DFT results

Formula; System; Functional; Remark; Result
bare TiN(100) slab; "reaction Mo(PhEt)2 → Mo(PhEt)* + PhEt* (Mo(PhEt)2 = bis(ethylbenzene)molybdenum) at a full inhibitor layer of 3-hexyne (bound by hexyne → C6H9* + ½ H2; 2.8 per nm²), less one molecule per cell,, 1.78 nm² surface unit cell"; optB88-vdW//r2SCAN+rVV10; "not checked against measurements; a structure isn't fully relaxed; other bonds change too; the inhibitors move aside, over an unknown barrier"; E(adsorbed products) − E(separated reactants) -1.10 eV
a-SiO2 with a surface OH coverage of 4.1 per nm²; "reaction O-H* + MoCl5 → O-MoCl4* + HCl at a full inhibitor layer of (tert-butyl)(dimethylamino)dimethylsilane (bound by SiMe2(tBu)(NMe2) + H* → SiC6H15* + C2H7N; 2.1 per nm²), less one molecule per cell,, 10 Pa gas pressure, 1.45 nm² cell"; transition-state theory on rev-vdW-DF2//r2SCAN+rVV10; "not checked against measurements; one patch of a glass that a learned potential made; the slab has a lower form; with estimated vibrations"; "Arrhenius activation energy of the surface reaction starting from the adsorbed state at 400 °C 0.87 eV; log10 of the rate constant from the adsorbed state in s⁻¹ at 400 °C 6.7; log10(k_rev/s⁻¹) at 400 °C 7.2; Arrhenius-form activation energy for release of the gaseous product from the surface at 400 °C 0.37 eV; log10(k_des/s⁻¹) of the gaseous product at 400 °C 11.6; log10 of the reactive uptake coefficient at 400 °C -6.6"